* Rb4K2BiAs in P-6m2: r2SCAN+rVV10 electron mass (in the ab plane) 0.15 m_e, electron mass (along c) 0.11 m_e
* Remeika phase Sr₃Rh₄Sn₁₃: r2SCAN meta-GGA shear modulus 34.7 GPa, Young's modulus 90.3 GPa, Poisson ratio 0.30, density 7.67 g/cm³, hydrostatic bulk modulus 75.9 GPa, universal anisotropy index 0.14
* tetragonal NiCoCrO₄ in No. 91: r2SCAN+U field gradient Vzz (Ni) -0.94 ×10²¹ V/m², field gradient's asymmetry (Ni) 0.89, quadrupole coupling size (Ni) 3.69 MHz, highest NQR line (Ni) 2.08 MHz, field gradient Vzz (Co) 15.1 ×10²¹ V/m², field gradient's asymmetry (Co) 0.38
* IrSi2 in Cmce: r2SCAN meta-GGA states at Fermi level with spin-orbit coupling 0.19 per eV per atom, cohesive energy with spin-orbit coupling 5.74 eV/atom
* orthorhombic Ba₂Pd₅Ga₄ in No. 69: r2SCAN meta-GGA electrons per atom (filled shells, Ba 5p) 5.9, band centre from the Fermi level (filled shells, Ba 5p) -13.70 eV, electrons per atom (filled shells, Pd 4d) 9.4, band centre from the Fermi level (filled shells, Pd 4d) -3.32 eV, electrons per atom (filled shells, Ga 4s) 1.3, band centre from the Fermi level (filled shells, Ga 4s) -6.49 eV
* orthorhombic Mg₂Pt₅Ge in No. 55: r2SCAN meta-GGA plasma frequency 2.66 eV, rms Fermi velocity 5.98 ×10⁵ m/s, resistivity times mean free path 43.5 ×10⁻¹⁶ Ω m², lowest plasma frequency 2.55 eV, highest plasma frequency 2.86 eV, resistivity times mean free path along best axis 38.0 ×10⁻¹⁶ Ω m²
* orthorhombic SrPtZn₂Ga in No. 44: r2SCAN meta-GGA formation energy -0.55 eV/atom
* K5CuPoO2 in P4/mmm: r2SCAN shifted to the HSE06 gap+SOC calculated onset above band gap 0.45 eV, onset of direct absorption at 10 per μm 3.44 eV, direct absorption at 589 nm 0.00 per μm, efficiency of an ideal solar cell 0.5 μm thick by direct absorption 8.3 %
* monoclinic Cs₃Tl₂PuO₆ in No. 12: r2SCAN shifted to the HSE06 gap onset of direct absorption at 1 per μm 3.16 eV, calculated onset above band gap 0.19 eV, onset of direct absorption at 10 per μm 3.41 eV, direct absorption at 589 nm 0.00 per μm, efficiency of an ideal solar cell 0.5 μm thick by direct absorption 3.1 %
* trigonal Ca₄Cr₇Al₅₁ in No. 164: r2SCAN meta-GGA states at the Fermi level per eV per atom of its element (Ca 3d) 0.32, states at the Fermi level per eV per atom of its element (Cr 3d) 0.84, states at the Fermi level per eV per atom of its element (Al 3p) 0.19
* Sr8AsN4 in C2/m: r2SCAN+rVV10 mean Bader basin volume (Sr) 25.7 Å³, mean Bader basin volume (As) 69.8 Å³, mean Bader basin volume (N) 23.8 Å³
* tetragonal Sr₂Pd₃AgGe₄ in No. 115: r2SCAN meta-GGA plasma frequency 4.92 eV, rms Fermi velocity 6.47 ×10⁵ m/s, resistivity times mean free path 13.7 ×10⁻¹⁶ Ω m², lowest plasma frequency 3.46 eV, highest plasma frequency 5.51 eV, resistivity times mean free path along best axis 10.7 ×10⁻¹⁶ Ω m²
* monoclinic CsLiCeTe₃ in No. 11: r2SCAN+rVV10 mean Bader charge (Cs) 0.79 e, mean Bader charge (Li) 0.87 e, mean Bader charge (Ce) 1.69 e, mean Bader charge (Te) -1.12 e
* Sc3Zn4Sn2 in C2/m: r2SCAN meta-GGA electrons per atom (filled shells, Sc 3d) 2.1, band centre from the Fermi level (filled shells, Sc 3d) -1.70 eV, electrons per atom (filled shells, Zn 3d) 9.9, band centre from the Fermi level (filled shells, Zn 3d) -7.62 eV, electrons per atom (filled shells, Sn 5s) 1.5, band centre from the Fermi level (filled shells, Sn 5s) -8.08 eV
* tetragonal Zr₂PdSb₃ in No. 115: r2SCAN meta-GGA reflectance (450 nm) 44 %, reflectance (550 nm) 44 %, reflectance (633 nm) 51 %, reflectance (650 nm) 54 %
* tetragonal YMg₄Rh₂ in No. 136: r2SCAN meta-GGA resistivity times mean free path along worst axis 17.3 ×10⁻¹⁶ Ω m²